Computed values

clean Ru(0001), band of the Ru-C stretch of CH bonded to two C and Ru (mixed with the skeletal bend at CH bonded to two C and Ru; one mode per cell) at the reacting site before the step C5H5* + H* → CpH (earlier: CpH dissociates at a bond to H), 1.0 nm² cell by r²SCAN+rVV10 => mean length of the bonds involved in the stretch 2.165 Å, bond-projected interatomic force constant in Cartesian coordinates 6.0 eV/Å², contrib. of named motion to band 51 %
a-SiO$_2$ surface at a coverage of 4.1 OH/nm², band of the O-H stretch of hydrogen-bonded OH bonded to Si (the lower in wavenumber of 2 such; one mode per cell) at the reacting site before the step O-H* + SiMe3(OEt) → O-SiMe2(OEt)* + CH4, 1.5 nm² cell by r²SCAN+rVV10 (remark: one small patch, and a learned potential made the glass) => mean length of the bonds involved in the stretch 0.978 Å, bond-projected interatomic force constant in Cartesian coordinates 41.0 eV/Å², H···O H-bond distance 1.68 Å
hydroxylated α-Al$_2$O$_3$(0001) with a bridging OH density of 15.3 nm⁻², band of the O-H stretch of weakly hydrogen-bonded OH bonded to two Al (2 modes per cell) at the reacting site before the step O-H* + O-HfCl3* → (O)2HfCl2* + HCl (earlier: HfCl4 binds at O-H and loses Cl as HCl), 1.4 nm² cell by r²SCAN+rVV10 => mean length of the bonds involved in the stretch 0.964 Å, bond-projected interatomic force constant in Cartesian coordinates 47.7 eV/Å², H···Cl H-bond distance 2.33 Å
β-Si$_3$N$_4$(0001) surface terminated with 6.0 NH$_2$ and 6.0 NH per nm², band of the Mo-N stretch of N bonded to two C and Mo (mixed with the skeletal bend at C bonded to three C and N; the lower in wavenumber of 2 such; one mode per cell) at the reacting site after the step N-H* + Mo(NtBu)2(NMe2)2 → N-Mo(NtBu)2(NMe2)* + HNMe2, 1.5 nm² cell by r²SCAN+rVV10 (remark: the product may have lower forms) => mean length of the bonds involved in the stretch 1.968 Å, bond-projected interatomic force constant in Cartesian coordinates 17.6 eV/Å²
(001) facet of monoclinic HfO$_2$ hydroxylated to 7.6 bridging OH sites per nm², band of the O-H stretch of OH bonded to two Hf (2 modes per cell) at the reacting site after the step O-H* + O-HfCl3* → (O)2HfCl2* + HCl (earlier: HfCl4 binds at O-H and loses Cl as HCl; one surface proton had also moved), 1.1 nm² cell by DFT (PBEsol) (remark: the product may have lower forms) => mean length of the bonds involved in the stretch 0.971 Å
H-saturated Ge(100)-2×1 (two H per dimer, one on each Ge), band of the antisymmetric C-H stretch of CH3 bonded to C (2 modes per cell) at the reacting site after the step Ge-H* + Hf(NEtMe)4 → Ge-NEtMe* + HfH(NEtMe)3, 1.3 nm² cell by rev-vdW-DF2 (remark: the product may have lower forms) => mean length of the bonds involved in the stretch 1.102 Å
Si(100)-(2×1), with one H on each dimer atom, band of the O-C stretch of CH3 bonded to O (mixed with the Si-O stretch of O bonded to C and Si; 2 modes per cell) at the reacting site after the step Si-H* + SiPh(OMe)3 → Si-SiPh(OMe)2* + MeOH, 1.2 nm² cell by r²SCAN+rVV10 (remark: the product may have lower forms) => mean length of the bonds involved in the stretch 1.423 Å, bond-projected interatomic force constant in Cartesian coordinates 20.4 eV/Å², contrib. of named motion to band 73 %
clean Mo(110), band of the antisymmetric Mo-N stretch of NH bonded to three Mo (the higher in wavenumber of 2 such; one mode per cell) at the reacting site after the step NH2* → NH* + H* (earlier: NH2 is adsorbed alone), 1.1 nm² cell by r²SCAN+rVV10 (remark: the product may have lower forms) => mean length of the bonds involved in the stretch 2.092 Å, bond-projected interatomic force constant in Cartesian coordinates 7.6 eV/Å²